Calculated properties

Q: What does rev-vdW-DF2 give for the activated complex for nitrogen diffusion into the (100) face of CoSi terminated by cobalt and silicon (weakest-bound atom of a 10.3 atoms/nm² N adlayer (8 per supercell), between its preferred adsorption site and its preferred subsurface site in the top 2.15 Å, others still adsorbed) (remark: a whole plane shifted sideways, so it may depend on the slab's size; the saddle leads to a state with a displaced host atom)?
A: The maximum host displacement Δr_max due to all N atoms in the cell is 1.71 Å and the host-lattice strain energy per cell due to all N atoms is 7.86 eV.

Task: estimate the PBEsol with a finer k-mesh on r2SCAN+rVV10 geometries result for FE Hf₀.₅Zr₀.₅O₂(111) (Pca2_1) between (111)-oriented iridium plates with no voltage across them (6 cation planes thick, ordered alloy, fcc Ir strained to fit the film, abrupt single-domain model, polarization counted from cubic fluorite, with 1/2 H added for each outermost cation at its top interface, polarized away from the top interface) (remark: the same calculation in HSE06 missed its lab check).
Answer: electron Schottky barrier height with polarization pointing away from the interface 1.88 eV, electron injection barrier at the electrode to which the polarization points 1.97 eV, depth of the valence-band maximum below the electrode Fermi level (P away from the interface) 2.13 eV and hole Schottky barrier height with polarization pointing toward the interface 2.04 eV

Task: estimate the r²SCAN result for a Zn atom (bonded to 4 O; 3.49 Å from the defect) at an O vacancy (charge 0; the missing O was bonded to 2 Ga and 1 Zn; nearest metals Ga at 1.5 Å, Ga at 1.5 Å, Zn at 2.3 Å, Ga at 2.9 Å and Ga at 3.3 Å) in amorphous GaZnO_x (Ga/Zn = 2/1) (remark: such values missed their lab check; a learned potential made the glass).
Answer: ⁶⁷Zn C_Q -19.2 MHz and electric field gradient asymmetry parameter 0.70

Q: What does HSE give for Cl adatom on free-standing monolayer SnO (remark: such sites, shapes and spins missed their lab check)?
A: The net magnetic moment from spin at q = -2 is 1 Bohr magnetons, the Cl–Sn bond length to the nearest neighbor (q = -2) is 2.59 Å, the vertical distance of Cl above the outermost atomic plane, charge -2 is 1.92 Å and the Bader charge on Cl (q = -2) is -0.76 e.

Q: What does r2SCAN on HSE06 geometries give for a silicon–zinc defect pair (Si_Al–Zn_Al) in α-Al₂O₃ (charge -1, spin 1/2, about C1 symmetry, nucleus: O with 1 Si at 1.74 Å and 3 Al at 1.89 to 2.08 Å, 1.74 Å from the atom with the most spin) (remark: this charge is never the stable one; in a test radical the isotropic part was over 25% off the all-electron value)?
A: The ¹⁷O isotropic hyperfine coupling constant is -106 MHz and the A_dip(¹⁷O) (A∥ = A_iso + 2A_dip) is -7.67 MHz.

Task: estimate the r2SCAN with HSE06 band edges result for aluminum-site vanadium in rhombohedral perovskite LaAlO₃ (at the chemical-potential limit giving the lowest formation energy, Δμ(V) = -0.05 eV, Δμ(Al) = -1.64 eV (elemental references)) (remark: not checked against measurements).
Answer: E_f(q = +2, EF = E_VBM) -4.89 eV, E_f(q = +1, EF = E_VBM) -2.74 eV, E_f(q = 0, EF = E_VBM) 0.28 eV, E_f(q = -1, EF = E_VBM) 4.51 eV and formation energy ΔEf with the Fermi level at the center of the bandgap -0.08 eV

Task: estimate the binary-encounter-Bethe (BEB) theory on G0W0 levels//ωB97X-D3(BJ) result for gaseous Ta(NEt)F3 (name: (ethylimido)trifluorotantalum) (remark: not checked against measurements).
Answer: total electron-impact ionization cross section at 12 eV 0.369 Å², total electron-impact ionization cross section at 15 eV 1.21 Å², total electron-impact ionization cross section at 20 eV 4.12 Å², total electron-impact ionization cross section at 30 eV 8.91 Å², total electron-impact ionization cross section at 50 eV 13.4 Å² and total electron-impact ionization cross section at 70 eV 14.9 Å²

Q: What does HSE give for a scandium–titanium defect pair (Sc_Hf–Ti_Hf) in ferroelectric orthorhombic HfO₂ (charge 0, spin 1/2, about C1 symmetry, nucleus: Sc with 7 O at 2.05 to 2.38 Å, part of the defect, 2.38 Å from the atom with the most spin) (remark: transition-metal guests' couplings missed their lab check; a lower, rearranged state exists; the electron may be partly the host's own)?
A: The smallest-magnitude principal value of the ⁴⁵Sc hyperfine tensor is -5.21 MHz, the middle-magnitude principal ⁴⁵Sc HFCC is -7.39 MHz, the largest-magnitude principal ⁴⁵Sc HFCC is -7.69 MHz and the core-polarization contribution to the ⁴⁵Sc isotropic hyperfine coupling constant is 0.69 MHz.